Calculated properties

With TPSS, we obtain for LiRuN (P63mc) (+0.8% biaxial strain in the (0001) plane) an average volume per atom of 13 Å^3/atom.
With PBE+D3(BJ), we obtain for Mo2PS2 (R-3m) (at 1.5 GPa) a unit cell dimension a of 3.112 Å, a length of lattice vector c of 27.57 Å, a ρ of 6.184 g/cm³, a mean nearest-neighbour (NN) spacing of 2.393 Å, a shortest S–X distance (X in the first shell) of 2.354 Å and a longest center-to-vertex distance in the S coordination polyhedron of 2.354 Å.
Calculations on Al2 Ga2 Ni7 (#187) (-2% isotropic strain within the (0001) plane) with DFT-PBE yield a lattice strain Δd/d_0 of the (0001) planes of 1.046 %.
Calculations on Ce2 O6 Ti1 (#164) with DFT-PBEsol yield a lowest optical-branch frequency at the BZ center (negative for an imaginary mode) of -253.7 cm⁻¹.
With DFT-PBE, we obtain for Ca1 F4 Mg1 (#36) (under 16 GPa) a CBM effective mass of 0.66 m_0.
Calculations on B1 Ge1 Li1 O4 (#82) (+2.4% isotropic strain within the (001) plane) with r2SCAN+D3(BJ) yield a CBM effective mass of 0.58 m_0.
Calculations on SnGeO4 (P21/c) (+0.8% biaxial strain in the (001) plane) with HSE06@PBE yield a theoretical smallest valence-to-conduction band gap at the same k-point of 2.374 eV.
With HSE03, we obtain for rock-salt HgS (Fm-3m) a theoretical electronic band gap of 0.0 eV. Experiment gives HgS (α (trigonal)) a band gap of 2.0 eV.